Calculated properties

Ga2InScO6 [P-3m1], under biaxial strain of -3% in the (10-10) plane
functional: GGA-PBEsol
static k value: 18.3

Bi2YO4Cl [P4/mmm], +2.25% (110) biaxial strain, out-of-plane dimension fixed
functional: GGA-PBEsol
static k value: 32.7

ordered Mg0.5Zn0.5O [P4/mmm], -1% strain applied along the [100] axis
functional: LDA
static k value: 14.7

ordered Mg0.5Zn0.5Se [P3m1]
functional: GGA-PBEsol
static k value: 8.8

ordered Cd0.5Zn0.5S [P-4m2], at a pressure of 4.5 GPa
functional: GGA-PBEsol
static k value: 8.9

TiBi2PbO6 [R3], +2% (0001) biaxial strain, out-of-plane dimension fixed
functional: GGA-PBEsol
static k value: 50.7

HfSnSi2O8 [I-4m2], +3% shear strain between [100] and [001]
functional: GGA-PBE
static k value: 12.4

rhombohedral perovskite lanthanum aluminate, at a pressure of 3 GPa
functional: GGA-PBEsol
static k value: 25.3
experimental value: LaAlO3 (R-3c) at ambient pressure: static permittivity 24 (single crystal, 300 K, at 10 GHz)

AuLaO2 [R-3m], at a pressure of 10 GPa
functional: r²SCAN
static k value: 11.3

marcasite-type OsP2 [Pnnm]
functional: r²SCAN
remark: doubtful
static k value: 27.4

ordered Cd0.25Zn0.75Te [P3m1], under biaxial strain of +2.4% in the (0001) plane
functional: GGA-PBEsol
remark: doubtful
static k value: 12.0

lanthanum yttrium oxide (LaYO3) [P-3m1]
functional: GGA-PBEsol
static k value: 22.0
experimental value: LaYO3 (Pnma): static permittivity 29 (film, La2O3 and Y2O3 combined 1:1)

ordered AlAs0.875P0.125 [Pmm2]
functional: GGA-PBEsol
static k value: 11.5

hexagonal mercuric oxide, +0.75% strain applied along the [1-100] axis
functional: r2SCAN+D3(BJ)-ATM
static k value: 10.2
experimental value: unstrained HgO (Pnma): static permittivity 12.6 (298 K, red form, at 100 kHz)

NaLiTa2O6 [R3]
functional: GGA-PBEsol
static k value: 48.5

cesium oxide (Cs2O) [R-3m], under biaxial strain of -3% in the (0001) plane
functional: GGA-PBE
remark: doubtful
static k value: 11.8